Calculated properties

Crystal; Space group; Functional; Formation energy [eV/atom]
LaTeI; Pmmn; r2SCAN+rVV10; -1.76
Sc₆Fe₂Ga; Immm; r²SCAN; -0.18
C₇H₅BrO₂; P2₁/c; r2SCAN+rVV10; -0.28
Sc3CuO; P4/mbm; r²SCAN; -1.40
LiNp₂Cl₁₁; Ibam; r2SCAN+rVV10; -1.80
K₂CaYbBi₂; P4̄m2; r2SCAN+rVV10; -0.82
Cd₃MnS₄; P4̄3m; r2SCAN+rVV10; -0.85
TaNb₃In; C2/m; r²SCAN; -0.01
Mg2Ag3Zn4; C2/m; r²SCAN; -0.08
AgCuSbTe₃; P2₁/m; r2SCAN+rVV10; -0.05
Ba₅Ag₄In; P4/mmm; r²SCAN; -0.29
LaPd₂In₅; Immm; r²SCAN; -0.59
SrZn₂Sn₂; P2₁/m; r²SCAN; -0.40
LaCuSi; Immm; r²SCAN; -0.63
YAgSe₂; P3̄m1; r²SCAN; -1.41
K₂Pd₂USe₄; C2/m; r2SCAN+rVV10; -1.13
TeSe₄; Cc; r2SCAN+rVV10; 0.11
Zr₃Pd; Cmcm; r²SCAN; -0.34
Na₃PO₄·3H₂O; R3; r²SCAN; -1.68
Sc₃Pt; Cmcm; r²SCAN; -0.73
GeHTe; P1̄; r2SCAN+rVV10; 0.01
Hf₂ZnAl₂; C2/m; r²SCAN; -0.38
Cu₃Co₃Te₈; R3̄m; r²SCAN; -0.12
BaSrPdO₃; Imm2; r²SCAN; -2.22